Computed values

We ran HSE on the $\mathrm{F_{O}}$-$\mathrm{Nb_{Zr}}$ associate in baddeleyite (zirconium oxide) (charge 0, spin 1, on the O site with 3 Zr at a mean 2.09 Å, about C1 symmetry, nucleus: Zr with 7 O at 2.06 to 2.27 Å, 3.38 Å from the atom with the most spin) and found that its Voronoi spin population of the atom is 0.009 electrons, its N$_{s}$↑ − N$_{s}$↓ in the atom's PAW sphere is 0.002 electrons and its integrated d spin density inside the atomic PAW sphere is 0.006 electrons.
When the etch step (*Ge)3GeF + H2O(g) → (*Ge)2GeF(OH) + *GeH (H2O breaking the Ge-Ge back bond) on Ge(111) with one F bonded to every outermost Ge atom (cell area 1.25 nm²) is calculated with r2SCAN+rVV10, the Ge-O separation at the saddle point (bond formed in the reaction) is 1.83 Å, the Ge-H separation at the saddle point (bond formed in the reaction) is 1.68 Å, the O-H separation at the saddle point (bond broken in the reaction) is 1.36 Å, the Ge···Ge separation in the transition state, a bond that is broken is 3.28 Å and the lower limit of the imaginary vibrational frequency at the transition state is 745 cm⁻¹.
When interfacial diffusion of Sn at the Ru(0001)/TiN(111) coincidence interface with Ti-terminated TiN (16:13 surface unit cells, twist angle 13.9°, in-plane strain in TiN of 0.3% and 0.3%) is calculated with GGA-PBEsol (remark: the same calculation in r2SCAN missed its lab check; an idealized interface), the segregation energy relative to the most stable site in bulk Ru (negative = favourable) is -0.86 eV.
When an O atom (neighbours In at 2.05 Å (which has 5 O), In at 2.12 Å (5 O), In at 2.13 Å (6 O)) in amorphous indium gallium zinc oxide with an atomic ratio of In:Ga:Zn = 2:1:1 (non-defective cell, melt-quench realization 6, spectrum broadened by 1 eV, photon energies calibrated using the experimental ZnO peak) is calculated with r2SCAN with half a core hole (remark: not checked against measurements; a learned potential made the glass), the O K-edge absorption cross section at the 1st of 3 peaks is 1.09 Mb, the O K-edge absorption cross section at the 2nd of 3 peaks is 0.98 Mb and the O K-edge XAS peak height (absolute cross section, 3rd of 3 peaks) is 0.85 Mb.
We ran HSE06 on r2SCAN geometries on an O atom (bonded to 2 In and 2 Zn; 3.16 Å from the defect) at an O vacancy with one H 3.7 Å away (charge -1; as H on metal; the missing O was bonded to 3 In; the metals nearest to the vacant site are In at 1.9 Å, In at 2.0 Å, In at 2.4 Å, In at 2.7 Å and Zn at 4.0 Å) in non-crystalline In-Zn oxide of metal composition In:Zn = 5:1 (remark: such values missed their lab check; a learned potential made the glass; the structure isn't a minimum in HSE06; it may ionize in a larger cell; metals trap two of the electrons, and in HSE06 such forms are almost never as stable as charge +1) and found that its ¹⁷O NMR quadrupolar coupling parameter C_Q is -2.50 MHz.
We ran r²SCAN on an O atom (bonded to 3 In and 1 Ga; 3.14 Å from the defect) at interstitial H (charge +1; as a hydroxyl; nearest metals In at 2.4 Å, In at 2.4 Å, In at 2.7 Å, Ga at 2.7 Å and Ga at 2.9 Å) in non-crystalline In-Ga oxide of metal composition In:Ga = 2:1 (remark: not checked against measurements; a learned potential made the glass; without the cell's charged background, about 0.2 eV higher per unit of positive charge; with the core hole its sign may differ) and found that its initial-state O 1s core-level shift (CLS) from the mean O binding energy in the defect-free film is -0.18 eV and its ΔE$_{B}$(O 1s, initial state) with respect to the same site in the defect-free cell is 0.10 eV.
We ran optB88-vdW//rev-vdW-DF2 on the reaction H2O2* → 2 OH* on Ir(111) precovered with 2.5 Me-amd per nm² (1.61 nm² cell, Me-amd: N,N'-dimethylacetamidinate) (remark: the same calculation in rev-vdW-DF2 missed its lab check on clean surfaces' barriers) and found that its activation energy from the adsorbed reactant is 0.16 eV and its activation barrier for the back reaction starting from separately adsorbed products is 2.41 eV.
We ran r²SCAN on the point defect $\mathrm{P_{Te}}$ in zinc telluride (charge -1, Td symmetry, local vibrational mode: the highest of 2, 3-fold degenerate) and found that its harmonic vibrational frequency is 343 cm⁻¹ and its harmonic frequency calculated in the 64-atom host supercell with one k-point is 342 cm⁻¹.
We ran r2SCAN+rVV10//rev-vdW-DF2 on atomic Cl adsorbed on Ni/Si-terminated NiSi(111) precovered with 2.6 PF3 per nm² (1.16 nm² cell) (remark: the same calculation in rev-vdW-DF2 missed its lab check on clean surfaces) and found that its adsorbate binding energy (negative = attractive) is -4.08 eV and its adsorption energy difference from the bare surface (positive if weaker) is -0.11 eV.
When one impact of a neutral 15 eV Ar atom on amorphous Al$_{2}$O$_{3}$ (bare surface) (polar angle 0°, aim offset 0.1 Å from the middle of the largest open gap between the top atoms, incoming line 0.60 Å from O (1.6 Å below top) and 1.78 Å from Al (1.7 Å below top), 0 K substrate, depths below the host's highest atom, negative above it) is calculated with r2SCAN molecular dynamics (remark: one trajectory, not a mean; a learned potential made the glass), the slab KE at t = 1.3 fs is 0.00 eV, the slab KE at t = 8.9 fs is 0.00 eV, the slab KE at t = 16.7 fs is 0.09 eV, the slab KE at t = 25.7 fs is 2.72 eV, the slab KE at t = 42.9 fs is 4.84 eV and the slab KE at t = 77.6 fs is 4.73 eV.
When Ar trapped at a vacancy of Os in OsAl (space group Pm-3m) (Ar next to 8 Al and 6 Os) is calculated with r²SCAN, the minimum Ar-Al distance is 2.77 Å, the minimum Ar-Os distance is 3.06 Å and the d(Ar–V_Os) with the vacancy at the nearest ideal Os site is 0.00 Å.
We ran ωB97M-V/C-PCM//B3LYP-D4 on the aqueous cleavage of the Ge-Si bond of Ge(SiH3)(OH)2-SiH3 (a cluster model of SiGe) by OH⁻ (1 further explicit water, etchant at 1 mol/L, associative path) (remark: this method missed its lab check; with so few waters the separated reactants lie too high, so the etchant seems too reactive) and found that its Gibbs free energy of the reactant complex relative to the separated reactants at 25 °C is -22.1 kJ/mol, its Gibbs free energy of the first transition state (Ge-O bond formation and H transfer) relative to the separated reactants at 25 °C is -5.8 kJ/mol, its ΔG of the first intermediate (adduct) vs. separated reactants at 25 °C is -12.0 kJ/mol, its ΔG of TS2 vs. separated reactants (Ge–Si cleavage, 25 °C) is 28.2 kJ/mol, its relative Gibbs energy ΔG of INT2 (bond cleaved, incoming group bound to the central atom, 25 °C, separated reactants as zero) is 18.6 kJ/mol and its TS3 free energy referenced to the free reactants (H transfer, 25 °C) is 29.1 kJ/mol.
We ran PBEsol at r2SCAN's lattice on Al on Ti's site next to interstitial H in tetragonal SrTiO3 (space group I4/mcm) (charge 0, C1 but nearly Cs symmetry, local vibrational mode: the highest of 3, mainly a stretch of O-H) (remark: the perfect host has unstable modes in r2SCAN) and found that its harmonic vibrational frequency is 3304 cm⁻¹.
We ran rev-vdW-DF2 on the band of the antisymmetric N-H stretch of weakly hydrogen-bonded NH2 bonded to Si (3 modes per cell) at the reacting site before the step N-H* + RuCp2 → N-Ru(C5H5)* + CpH on β-phase Si$_{3}$N$_{4}$ (0001) surface with areal densities of 6.0 NH$_{2}$/nm² and 6.0 NH/nm² (simulation cell of 1.5 nm²) and found that its average length of the stretching bonds is 1.021 Å.
We ran B2GP-PLYP-D3(BJ)//ωB97X-D3(BJ) on the ion-pair process e⁻ + GeCl$_{3}$(NiPr$_{2}$)(g) → GeCl$_{3}$⁻(g) + NiPr$_{2}$⁺(g, rearranged) + e⁻ (remark: not checked against measurements) and found that its thermochemical threshold at 0 K is 3.92 eV.
When an O atom (bonded to 1 In and 3 Zn; 3.94 Å from the defect) at interstitial H (charge +1; as a hydroxyl; nearest metals Zn at 2.4 Å, Zn at 2.5 Å, Zn at 2.5 Å, Zn at 2.7 Å and In at 3.2 Å) in amorphous indium gallium zinc oxide with an atomic ratio of In:Ga:Zn = 1:1:4 is calculated with HSE06 on r2SCAN geometries (remark: such values missed their lab check; a learned potential made the glass), the ¹⁷O NMR quadrupolar coupling parameter C_Q is -3.51 MHz.